Simulation summary

[PBEsol on r2SCAN geometries] ZrN (Fm-3m, #225), vacancy-mediated migration of Y, replacing zirconium, with a zirconium-site vacancy as its partner (remark: not checked against measurements; activation energies built on it missed their lab check): migration barrier (in all three dimensions) = 4.55 eV, top of the highest hop in which the guest moves (above the lowest guest-vacancy pair) = 4.16 eV
[RPBE on r2SCAN geometries] V2AlC (P63/mmc), Pd migration by the interstitial mechanism (remark: not checked against measurements): migration barrier (within the (001) plane) = 0.41 eV, upper bound on the migration barrier (in all three dimensions) = 8.78 eV, solution energy at the highest saddle (against bulk Pd) = 2.32 eV
[optB86b-vdW on r2SCAN geometries] Ta2C (P-3m1, #164), vacancy-mediated migration of Ti, replacing tantalum, with a tantalum-site vacancy as its partner (remark: not checked against measurements; activation energies built on it missed their lab check): migration barrier (within the (001) plane) = 3.21 eV, upper bound on the migration barrier (in all three dimensions) = 5.77 eV, top of the highest hop in which the guest moves (above the lowest guest-vacancy pair) = 2.52 eV
[PBEsol on r2SCAN geometries] HfC (Fm-3m, #225), Nb_i migration (remark: not checked against measurements): migration barrier (in all three dimensions) = 1.29 eV, solution energy at the highest saddle (against bulk Nb) = 11.25 eV